CaLaFe4Pb4 [P4/mmm]; SevenNet-0 (machine-learned potential); lowest optical phonon frequency at Γ (imaginary shown as negative): -49.49 cm^-1
intermetallic Fe6GaTl [P4/mmm, No. 123]; PET-OMat-S (machine-learned potential); lowest optical phonon frequency at Γ (imaginary shown as negative): 93.52 cm^-1
intermetallic Mg3Zr4Al [P4/mmm, No. 123]; PBEsol; lowest optical phonon frequency at Γ (imaginary shown as negative): 80.11 cm^-1
VNi2Si2 (vanadium nickel silicide) [I4/mmm, No. 139]; SevenNet-l3i5 (machine-learned potential); lowest optical phonon frequency at Γ (imaginary shown as negative): 92.65 cm^-1
SrHg2P2 (strontium mercury phosphide) [P-3m1, No. 164]; PBEsol; lowest optical phonon frequency at Γ (imaginary shown as negative): 44.12 cm^-1
Pb2RuTaO6 (lead ruthenium tantalum oxide) [P4/mmm, No. 123]; SevenNet-l3i5 (machine-learned potential); lowest optical phonon frequency at Γ (imaginary shown as negative): -44.11 cm^-1
intermetallic MnPtNi2 [P4/mmm, No. 123]; PBEsol; lowest optical phonon frequency at Γ (imaginary shown as negative): 161.2 cm^-1
intermetallic Au2InGa4 [C2/m, No. 12]; PET-MAD-S 1.6 (machine-learned potential); lowest optical phonon frequency at Γ (imaginary shown as negative): 25.24 cm^-1